Q: What does r2SCAN give for a Si dangling bond with threefold C back-bonding near the nitrided SiO$_{2}$/4H-SiC interfaces on the polar c-plane faces (0.7 Å into the 4H-SiC from interface 1, the Si face, (0001), of 4H-SiC against nitrided SiO2, total charge 0, reaction: Si• + H2S → Si-SH + H) (remark: one path at one site in one model; the bonds that change differ from those named; a doubtful saddle; no saddle lies above both ends; not checked against measurements)?
A: The forward energy barrier is 0.19 eV.

Task: estimate the r2SCAN result for an O dangling bond with one Si back-bond near the SiO$_{2}$/Si$_{0.75}$Ge$_{0.25}$(110) interface, with the Si$_{0.75}$Ge$_{0.25}$ strained to Si (5.7 Å into the amorphous SiO2 from interface 1, total charge 0, reaction: O-H → bare O + H on a nearby anion) (remark: one path at one site in one model; not checked against measurements).
Answer: forward energy barrier 2.53 eV, energy of the transition state relative to the final state 0.13 eV and energy of reaction (final minus initial state) 2.40 eV